First-principles data

SiH2F/Ir(211); rev-vdW-DF2 (remark: a pose with a barely broken bond is lower; some starts fell apart, so it may be short-lived); smallest bond length between Si of the adsorbate and Ir of the surface: 2.34 Å; fluorine–silicon bond length in the adsorbate: 1.69 Å; longest Si–H bond in the adsorbed species: 1.50 Å